Simulation summary

- Al5NiMn4 (space group P4/mmm, #123): TASK density of states within about 0.2 eV of the Fermi level 0.511 states/eV per atom, spin polarisation near the Fermi level -33.66 %, largest spin moment on one atom 3.313 μB
- Au3Ni4In2 (space group C2/m): HSE06 hybrid DFT density of states within about 0.2 eV of the Fermi level 0.281 states/eV per atom
- ZnRu3Hf4 (space group P4/mmm, #123): OFR2 density of states within about 0.2 eV of the Fermi level 0.252 states/eV per atom
- Al3InN3Sb (space group P3m1, #156): r2SCAN+rVV10 density of states within about 0.2 eV of the Fermi level 0.118 states/eV per atom
- CuTa9 (space group Cmmm, #65), pressurized to 3 GPa: r2SCAN meta-GGA density of states within about 0.2 eV of the Fermi level 1.173 states/eV per atom
- Nb3S4Se2 (space group P3m1, #156): DFT-LDA density of states within about 0.2 eV of the Fermi level 0.930 states/eV per atom
- NbTaCaBaO6 (space group F-43m, #216), +3% uniaxial deformation along [001], cell otherwise fixed: GGA-PBEsol density of states within about 0.2 eV of the Fermi level 0.262 states/eV per atom, energy relative to the unstrained cell 12.24 meV/atom, uniaxial stress, positive in tension 9.646 GPa
- Ti4CN (space group Cmmm), on the lattice of Hf4CN: GGA-PBEsol density of states within about 0.2 eV of the Fermi level 0.734 states/eV per atom
- Ga2Ti2Fe (space group P4/mbm, #127): r2SCAN meta-GGA density of states within about 0.2 eV of the Fermi level 0.581 states/eV per atom, spin polarisation near the Fermi level 8.60 %, largest spin moment on one atom 2.682 μB
- Nb3Si2 (space group P4/mbm): GGA-PBEsol density of states within about 0.2 eV of the Fermi level 0.668 states/eV per atom
- Ni4AgCu (space group Amm2): HISS density of states within about 0.2 eV of the Fermi level 0.258 states/eV per atom, spin polarisation near the Fermi level -5.17 %, largest spin moment on one atom 0.982 μB
- Co7In (space group Fm-3m), at 7.5 GPa: GGA-PBEsol density of states within about 0.2 eV of the Fermi level 1.503 states/eV per atom, spin polarisation near the Fermi level -73.45 %, largest spin moment on one atom 1.547 μB